Simulation summary

[r2SCAN+rVV10] monoclinic LiCuSiS3 (Cc), (010) surface (remark: a learned potential puts a cut that couldn't be used 0.12 J/m² lower): semilocal electron affinity = 3.19 eV, semilocal ionisation energy = 5.32 eV
[r2SCAN+rVV10] TmLuO2(O2) (P2/m), (11-1) surface (remark: 4f levels left out): semilocal electron affinity = 1.60 eV, semilocal ionisation energy = 5.96 eV
[r2SCAN+rVV10] c-boron arsenide, (110) surface: semilocal electron affinity = 3.88 eV, semilocal ionisation energy = 5.22 eV
[r2SCAN+rVV10] tetragonal Cs3Li2MgPSeS (P4/nmm), (001) surface: semilocal electron affinity = -0.27 eV, semilocal ionisation energy = 1.43 eV
[r2SCAN+rVV10] Li2TlCa4InO8 (Cmmm), (101) surface (remark: the crystal distorts in a learned potential): semilocal electron affinity = 2.63 eV, semilocal ionisation energy = 4.50 eV
[r2SCAN+rVV10] rhombohedral Sm6MoO12 (R-3), (0001) surface (remark: 4f levels left out): semilocal electron affinity = 3.56 eV, semilocal ionisation energy = 6.03 eV
[r2SCAN+rVV10] GaAlO3 (Pna21), (010) surface: semilocal electron affinity = 3.95 eV, semilocal ionisation energy = 8.33 eV
[r2SCAN+rVV10] AgC4N3 (Ima2), (010) surface: semilocal electron affinity = 2.52 eV, semilocal ionisation energy = 6.19 eV